Formula & Symmetry & Theory & Average distance from Nb to its 15 nearest neighbors [angstrom] \\
\hline
titanium niobium silicide TiNbSi & Ima2 & r2SCAN meta-GGA & 3.003 \\
titanium niobium silicide Ti$_3$NbSi$_2$ & Fmm2 & r2SCAN meta-GGA & 2.992 \\